Relaxed structures from a DFT study of Ge on C's site at the 30° Shockley partial in C (Fd-3m)

They can include metastable forms and reference structures, such as a clean host or a free molecule. Learned potentials proposed many of the starting structures, and made any amorphous part.

The defect in the dipole's cell (C575Ge), relaxed in r2SCAN:
576
Lattice="13.4648 -12.3769 0.6472 12.7765 12.3769 -0.4994 0 0 10.0687" pbc="T T T"
C 7.857 5.917 -0.18
C 10.815 3.848 -0.058
C 16.621 4.383 -0.076
C 12.26 5.905 -0.054
C 16.611 5.914 -0.086
C 9.332 6.425 -0.111
C 18.055 6.435 -0.128
C 9.352 7.974 -0.092
C 9.403 1.782 -0.025
C 13.776 1.799 0.01
C 10.849 2.307 -0.018
C 15.211 2.32 -0.013
C 15.182 3.859 -0.045
C 12.269 4.365 -0.045
C 13.714 6.419 -0.049
C 13.723 7.959 -0.034
C 10.825 8.482 -0.041
C 15.173 8.47 -0.043
C 10.865 10.025 0.01
C 15.196 10.01 -0.006
C 12.335 10.544 0.034
C 8.116 -0.292 0.133
C 12.397 -0.262 0.083
C 9.508 0.237 0.075
C 8.142 -1.852 0.206
C 6.736 -3.939 0.313
C 6.735 -2.453 0.303
C 19.622 -2.312 0.275
C 5.28 -4.427 0.375
C 19.799 -3.86 0.351
C 3.853 -1.859 0.469
Ge 21.322 -1.761 0.596
C 3.885 -0.282 0.561
C 2.505 0.25 0.625
C 2.628 1.814 0.743
C 25.881 -0.263 0.767
C 24.463 0.267 0.807
C 4.128 2.316 0.804
C 21.531 -0.013 0.938
C 4.159 3.861 0.863
C 21.669 2.417 1.005
C 21.683 3.929 1.014
C 5.642 4.356 0.976
C 7.12 6.444 1.04
C 20.215 1.95 1.134
C 8.608 3.841 1.137
C 18.786 4.419 1.113
C 18.782 5.936 1.108
C 6.026 -0.436 1.202
C 7.183 1.744 1.154
C 15.948 1.811 1.247
C 8.639 2.293 1.186
C 17.376 2.343 1.202
C 13.005 3.852 1.224
C 17.351 3.88 1.171
C 10.073 4.36 1.178
C 14.451 4.369 1.214
C 10.067 5.905 1.169
C 14.44 5.907 1.205
C 11.531 6.42 1.2
C 15.887 6.422 1.186
C 11.546 7.964 1.22
C 15.891 7.954 1.195
C 13.007 8.477 1.236
C 14.575 -0.256 1.33
C 18.888 -0.195 1.308
C 11.658 0.251 1.332
C 16.006 0.268 1.303
C 11.594 1.793 1.265
C 13.037 2.311 1.257
C 13.042 10.022 1.281
C 14.497 10.536 1.281
C 11.749 -10.535 1.389
C 13.206 -10.026 1.389
C 13.239 -8.482 1.431
C 14.7 -7.975 1.447
C 13.231 -3.858 1.44
C 13.196 -2.317 1.406
C 10.287 -1.814 1.417
C 14.635 -1.8 1.396
C 10.227 -0.272 1.359
C 7.346 0.203 1.351
C 10.353 -7.948 1.474
C 10.354 -6.42 1.482
C 14.709 -6.431 1.465
C 11.801 -5.908 1.461
C 16.171 -5.923 1.494
C 11.787 -4.372 1.451
C 16.159 -4.375 1.484
C 8.886 -3.879 1.496
C 17.616 -3.855 1.522
C 8.86 -2.343 1.464
C 17.557 -2.299 1.485
C 18.985 -1.753 1.489
C 20.204 0.496 1.489
C 19.114 -6.456 1.616
C 7.456 -5.93 1.562
C 7.45 -4.413 1.557
C 6.009 -1.908 1.55
C 20.593 -4.366 1.686
C 4.558 -3.915 1.658
C 4.574 -2.392 1.673
C 22.109 -3.901 1.835
C 4.738 0.213 1.794
C 1.785 -0.271 1.866
C 0.367 0.259 1.904
C 22.226 -2.385 2.023
C 23.652 -1.828 1.962
C 23.744 -0.244 2.055
C 22.372 0.336 2.135
C 4.864 1.764 2.059
C 22.4 1.895 2.222
C 6.385 2.246 2.303
C 6.384 3.821 2.285
C 20.958 4.437 2.299
C 7.858 5.913 2.341
C 19.497 2.476 2.377
C 19.498 3.955 2.364
C 7.858 4.351 2.355
C 16.624 4.382 2.442
C 16.613 5.915 2.432
C 9.337 6.411 2.418
C 18.057 6.435 2.391
C 9.355 7.949 2.443
C 18.119 0.292 2.531
C 9.394 1.78 2.495
C 13.779 1.799 2.527
C 18.093 1.857 2.464
C 10.847 2.305 2.5
C 15.215 2.32 2.504
C 10.814 3.846 2.46
C 15.184 3.859 2.473
C 12.269 4.363 2.472
C 12.26 5.905 2.464
C 13.715 6.42 2.468
C 13.726 7.961 2.484
C 10.83 8.478 2.485
C 15.179 8.473 2.474
C 10.89 10.031 2.548
C 15.21 10.015 2.509
C 13.913 -10.549 2.634
C 12.404 -0.261 2.599
C 16.724 -0.24 2.587
C 9.468 0.239 2.606
C 13.837 0.257 2.579
C 12.344 10.544 2.566
C 11.055 -9.996 2.681
C 15.386 -10.036 2.656
C 11.075 -8.463 2.713
C 15.423 -8.493 2.706
C 12.523 -7.959 2.702
C 12.528 -6.422 2.715
C 13.98 -5.913 2.718
C 9.617 -4.383 2.743
C 13.967 -4.372 2.709
C 11.055 -3.862 2.71
C 15.418 -3.858 2.72
C 11.024 -2.324 2.677
C 15.375 -2.315 2.684
C 8.119 -1.834 2.728
C 12.458 -1.804 2.653
C 16.812 -1.788 2.69
C 8.024 -0.301 2.661
C 16.898 -7.99 2.754
C 8.183 -6.428 2.798
C 16.908 -6.438 2.772
C 9.628 -5.912 2.754
C 18.38 -5.927 2.837
C 18.376 -4.364 2.82
C 6.717 -3.896 2.834
C 6.702 -2.352 2.824
C 5.278 -4.418 2.893
C 19.856 -3.836 2.89
C 19.862 -2.274 2.872
C 3.888 -1.859 2.983
C 3.991 -0.301 3.065
C 2.552 0.246 3.125
C 21.431 -1.783 3.161
C 20.269 0.446 3.179
C 25.874 -0.261 3.298
C 21.59 -0.207 3.335
C 24.455 0.273 3.336
C 2.64 1.81 3.254
C 4.134 2.308 3.316
C 4.163 3.859 3.377
C 20.256 1.918 3.55
C 21.679 2.416 3.505
C 21.685 3.929 3.53
C 5.644 4.355 3.491
C 18.785 4.422 3.644
C 18.781 5.938 3.636
C 7.121 6.441 3.56
C 7.161 1.736 3.681
C 8.632 2.286 3.705
C 17.373 2.344 3.727
C 8.604 3.835 3.656
C 13.006 3.851 3.74
C 17.35 3.881 3.696
C 10.073 4.354 3.698
C 14.451 4.368 3.731
C 10.068 5.897 3.688
C 14.441 5.905 3.722
C 11.533 6.416 3.718
C 15.886 6.421 3.703
C 11.548 7.961 3.738
C 15.891 7.952 3.714
C 18.967 -0.202 3.759
C 11.661 0.25 3.841
C 16 0.267 3.831
C 11.596 1.792 3.78
C 15.947 1.812 3.771
C 13.038 2.311 3.773
C 13.011 8.476 3.754
C 13.052 10.021 3.798
C 14.505 10.536 3.796
C 11.75 -10.534 3.913
C 13.207 -10.024 3.91
C 13.239 -8.481 3.95
C 13.194 -2.317 3.925
C 10.288 -1.814 3.929
C 14.633 -1.8 3.917
C 10.234 -0.271 3.867
C 14.572 -0.256 3.856
C 7.27 0.201 3.936
C 14.701 -7.972 3.965
C 10.353 -7.948 3.991
C 10.355 -6.42 4
C 14.711 -6.429 3.982
C 11.8 -5.909 3.979
C 16.175 -5.918 4.011
C 11.787 -4.373 3.969
C 16.165 -4.37 3.999
C 8.886 -3.879 4.008
C 13.231 -3.858 3.958
C 17.631 -3.847 4.037
C 8.862 -2.343 3.976
C 17.6 -2.295 3.986
C 19.076 -1.743 4.007
C 19.117 -6.455 4.133
C 7.455 -5.93 4.073
C 7.45 -4.413 4.065
C 20.596 -4.368 4.203
C 4.555 -3.918 4.181
C 4.565 -2.399 4.209
C 5.984 -1.905 4.161
C 22.082 -3.877 4.326
C 22.113 -2.314 4.41
C 1.798 -0.272 4.373
C 4.659 0.219 4.378
C 0.379 0.26 4.41
C 23.616 -1.814 4.456
C 5.97 -0.433 4.525
C 23.696 -0.246 4.582
C 22.254 0.306 4.644
C 4.843 1.774 4.587
C 22.357 1.864 4.726
C 6.378 2.257 4.823
C 6.381 3.824 4.803
C 20.96 4.424 4.814
C 19.537 2.356 4.882
C 19.521 3.901 4.873
C 7.858 4.351 4.872
C 7.858 5.912 4.855
C 16.612 5.914 4.95
C 9.333 6.42 4.923
C 18.055 6.436 4.909
C 9.345 7.972 4.941
C 18.213 0.296 5.036
C 9.403 1.78 5.01
C 13.776 1.799 5.045
C 18.119 1.832 4.974
C 10.85 2.305 5.016
C 15.211 2.32 5.022
C 10.817 3.843 4.976
C 15.182 3.859 4.99
C 12.271 4.362 4.989
C 16.621 4.383 4.96
C 12.262 5.903 4.981
C 13.716 6.418 4.985
C 13.726 7.958 5.001
C 10.824 8.482 4.993
C 15.175 8.47 4.992
C 10.868 10.03 5.045
C 15.201 10.01 5.028
C 13.919 -10.549 5.148
C 12.397 -0.262 5.117
C 16.767 -0.244 5.09
C 9.508 0.237 5.109
C 13.829 0.256 5.097
C 12.341 10.545 5.069
C 11.038 -10.013 5.197
C 15.39 -10.037 5.171
C 11.066 -8.473 5.23
C 15.425 -8.493 5.221
C 12.519 -7.965 5.219
C 12.526 -6.425 5.232
C 13.981 -5.914 5.235
C 13.968 -4.372 5.225
C 11.053 -3.862 5.227
C 15.422 -3.857 5.235
C 11.02 -2.323 5.194
C 15.386 -2.313 5.194
C 8.141 -1.852 5.24
C 12.454 -1.805 5.17
C 16.839 -1.788 5.197
C 8.116 -0.292 5.167
C 16.899 -7.991 5.27
C 8.18 -6.43 5.316
C 16.91 -6.438 5.287
C 9.626 -5.914 5.272
C 9.613 -4.382 5.26
C 18.377 -4.363 5.335
C 6.736 -3.939 5.348
C 6.735 -2.453 5.338
C 18.381 -5.927 5.353
C 5.281 -4.426 5.411
C 19.853 -3.833 5.405
C 19.852 -2.256 5.387
C 3.856 -1.86 5.503
C 21.382 -1.773 5.638
C 3.886 -0.281 5.596
C 2.506 0.251 5.659
C 25.882 -0.262 5.801
C 24.463 0.27 5.838
C 2.629 1.815 5.777
C 4.129 2.316 5.838
C 21.506 -0.216 5.909
C 4.16 3.861 5.896
C 21.668 2.393 6.033
C 21.681 3.917 6.047
C 5.642 4.355 6.009
C 18.788 4.414 6.148
C 18.782 5.934 6.144
C 7.12 6.439 6.073
C 6.026 -0.436 6.236
C 7.182 1.743 6.188
C 20.231 1.906 6.155
C 8.639 2.292 6.22
C 17.377 2.341 6.236
C 8.608 3.838 6.171
C 17.352 3.878 6.206
C 10.074 4.356 6.209
C 14.451 4.369 6.249
C 10.068 5.898 6.197
C 14.441 5.906 6.24
C 11.532 6.417 6.231
C 15.887 6.422 6.221
C 11.547 7.962 6.249
C 15.892 7.954 6.23
C 18.891 -0.209 6.345
C 16.007 0.267 6.336
C 11.594 1.792 6.3
C 15.949 1.81 6.281
C 13.037 2.311 6.292
C 13.005 3.851 6.258
C 13.009 8.476 6.268
C 13.05 10.022 6.31
C 14.501 10.536 6.313
C 11.751 -10.538 6.423
C 13.208 -10.026 6.423
C 13.195 -2.318 6.438
C 14.635 -1.801 6.427
C 10.227 -0.272 6.394
C 14.575 -0.257 6.363
C 7.347 0.203 6.385
C 11.658 0.25 6.366
C 13.239 -8.483 6.465
C 10.35 -7.955 6.508
C 14.701 -7.974 6.481
C 10.353 -6.423 6.516
C 14.71 -6.431 6.498
C 11.799 -5.911 6.495
C 16.174 -5.921 6.527
C 11.786 -4.374 6.485
C 16.162 -4.373 6.515
C 8.885 -3.879 6.531
C 13.23 -3.859 6.473
C 8.86 -2.343 6.499
C 17.59 -2.303 6.502
C 10.286 -1.815 6.451
C 19.051 -1.755 6.535
C 20.213 0.43 6.5
C 19.116 -6.456 6.649
C 7.455 -5.931 6.597
C 7.45 -4.413 6.592
C 17.625 -3.852 6.552
C 6.01 -1.908 6.585
C 20.594 -4.372 6.711
C 4.559 -3.915 6.693
C 4.575 -2.392 6.708
C 22.081 -3.882 6.824
C 4.738 0.213 6.829
C 22.112 -2.326 6.864
C 1.786 -0.271 6.899
C 0.368 0.26 6.936
C 23.625 -1.821 6.951
C 23.742 -0.253 7.077
C 22.359 0.281 7.144
C 4.864 1.764 7.093
C 22.391 1.861 7.235
C 6.385 2.245 7.337
C 6.384 3.82 7.318
C 20.958 4.43 7.328
C 19.504 2.45 7.403
C 19.503 3.939 7.392
C 7.858 4.349 7.388
C 7.857 5.91 7.369
C 9.336 6.41 7.43
C 18.057 6.434 7.425
C 9.352 7.945 7.441
C 9.394 1.78 7.53
C 18.095 1.849 7.494
C 10.846 2.305 7.535
C 15.215 2.319 7.538
C 10.814 3.846 7.494
C 15.184 3.859 7.507
C 12.269 4.363 7.506
C 16.624 4.382 7.476
C 12.26 5.905 7.497
C 16.613 5.914 7.466
C 13.715 6.42 7.502
C 13.726 7.961 7.517
C 10.828 8.477 7.504
C 15.179 8.473 7.508
C 10.888 10.029 7.548
C 15.21 10.015 7.543
C 12.404 -0.262 7.633
C 16.722 -0.244 7.618
C 9.468 0.239 7.64
C 13.836 0.256 7.613
C 18.117 0.286 7.563
C 13.779 1.799 7.561
C 12.345 10.543 7.579
C 13.914 -10.549 7.667
C 11.05 -10.01 7.709
C 15.386 -10.036 7.69
C 11.07 -8.471 7.745
C 15.422 -8.494 7.74
C 12.52 -7.964 7.735
C 12.526 -6.425 7.749
C 13.965 -4.374 7.74
C 11.055 -3.863 7.744
C 15.415 -3.861 7.749
C 11.023 -2.324 7.711
C 15.373 -2.317 7.705
C 12.457 -1.805 7.686
C 16.811 -1.793 7.708
C 8.024 -0.3 7.695
C 16.897 -7.991 7.787
C 8.182 -6.432 7.83
C 16.906 -6.441 7.805
C 9.627 -5.914 7.788
C 13.979 -5.915 7.751
C 9.616 -4.384 7.777
C 18.371 -4.37 7.849
C 8.119 -1.834 7.762
C 18.377 -5.931 7.869
C 5.278 -4.418 7.928
C 6.717 -3.896 7.869
C 19.849 -3.843 7.914
C 6.702 -2.352 7.859
C 19.842 -2.278 7.89
C 3.888 -1.859 8.018
C 21.414 -1.799 8.095
C 3.99 -0.301 8.1
C 2.552 0.245 8.159
C 20.268 0.42 8.212
C 25.873 -0.263 8.326
C 2.639 1.809 8.288
C 21.586 -0.223 8.359
C 24.452 0.271 8.365
C 4.133 2.308 8.35
C 4.161 3.857 8.411
C 21.678 2.408 8.526
C 5.642 4.353 8.524
C 20.257 1.9 8.581
C 21.684 3.924 8.556
C 7.118 6.439 8.589
C 7.16 1.737 8.715
C 8.632 2.287 8.74
C 8.604 3.837 8.69
C 17.351 3.879 8.728
C 10.071 4.358 8.729
C 18.787 4.417 8.673
C 10.066 5.904 8.716
C 18.782 5.935 8.666
C 11.531 6.419 8.75
C 15.886 6.421 8.737
C 15.89 7.952 8.748
C 18.95 -0.214 8.791
C 11.596 1.793 8.815
C 15.947 1.811 8.804
C 13.038 2.312 8.807
C 17.374 2.342 8.758
C 13.005 3.852 8.775
C 14.451 4.369 8.765
C 14.44 5.906 8.756
C 11.546 7.963 8.767
C 13.008 8.477 8.785
C 13.045 10.021 8.826
C 14.5 10.536 8.828
C 11.749 -10.536 8.942
C 13.206 -10.025 8.942
C 14.633 -1.801 8.947
C 10.234 -0.27 8.901
C 14.571 -0.257 8.889
C 11.661 0.251 8.875
C 15.999 0.266 8.863
C 13.238 -8.483 8.983
C 10.352 -7.951 9.023
C 14.699 -7.975 8.998
C 10.354 -6.421 9.033
C 14.708 -6.432 9.015
C 11.8 -5.91 9.012
C 16.17 -5.924 9.044
C 11.786 -4.373 9.002
C 16.157 -4.376 9.03
C 8.886 -3.88 9.042
C 13.23 -3.859 8.991
C 8.862 -2.343 9.01
C 13.194 -2.318 8.957
C 17.559 -2.302 8.993
C 10.288 -1.815 8.963
C 19.001 -1.77 9.013
C 7.27 0.201 8.97
C 7.456 -5.932 9.105
C 7.45 -4.414 9.098
C 17.613 -3.859 9.062
C 19.113 -6.46 9.165
C 20.585 -4.374 9.221
C 4.554 -3.919 9.215
C 4.564 -2.399 9.243
C 22.204 -2.402 9.245
C 5.984 -1.905 9.196
C 22.098 -3.907 9.312
C 23.637 -1.831 9.445
C 1.796 -0.272 9.406
C 4.658 0.219 9.412
C 0.376 0.258 9.443
C 5.97 -0.433 9.559
C 23.696 -0.245 9.611
C 4.843 1.774 9.622
C 22.268 0.348 9.678
C 22.367 1.889 9.746
C 6.381 3.825 9.837
C 20.961 4.424 9.845
C 6.378 2.258 9.857
C 19.533 2.361 9.917
C 19.52 3.903 9.903
C 7.858 4.354 9.907
C 18.117 1.834 10.006
C 16.762 -0.244 10.124
C 13.829 0.256 10.131
C 18.209 0.299 10.069
C 13.916 -10.551 10.181
C 11.042 -10.004 10.227
C 15.387 -10.039 10.205
C 11.021 -2.323 10.228
C 15.379 -2.313 10.227
C 12.455 -1.805 10.204
C 16.821 -1.788 10.227
C 11.069 -8.468 10.263
C 15.422 -8.496 10.255
C 12.52 -7.962 10.252
C 16.894 -7.996 10.304
C 8.181 -6.43 10.347
C 12.527 -6.424 10.266
C 16.902 -6.448 10.322
C 9.626 -5.914 10.305
C 13.98 -5.914 10.269
C 9.614 -4.383 10.294
C 13.967 -4.372 10.259
C 11.053 -3.862 10.261
C 15.419 -3.858 10.269
C 18.366 -5.942 10.387
C 18.352 -4.393 10.367
